Formula; Symmetry; Functional; Compression modulus [GPa]
Pt4Ag3; I4/mmm; SevenNet-l3i5 (machine-learned potential); 179